Calculated properties

Task: estimate the DFT-PBEsol result for the band of the antisymmetric N-H stretch of NH2 bonded to Si (4 modes per cell) on NH2/H-terminated Si(100)-(2×1) (one of each per dimer, all NH2 on the same side of the dimer row) (slab model with a cell area of 1.2 nm²) (remark: not checked against measurements; rough, from few k-points).
Answer: infrared intensity (per cell, summed over both in-plane directions) 270 km/mol

Task: estimate the DFT-PBEsol result for the band of the umbrella of CH3 bonded to C (2 modes per cell) at the reacting site after the step O-H* + O-Hf(NEtMe)3* → (O)2Hf(NEtMe)2* + HNEtMe (earlier: Hf(NEtMe)4 binds at O-H and loses NEtMe as HNEtMe) on amorphous SiO2 slab bearing 4.1 OH per square nanometer of surface (slab model with a cell area of 1.5 nm²) (remark: not checked against measurements; one small patch, and a learned potential made the glass; the product may have lower forms).
Answer: infrared intensity (per cell, field normal to the surface) 11 km/mol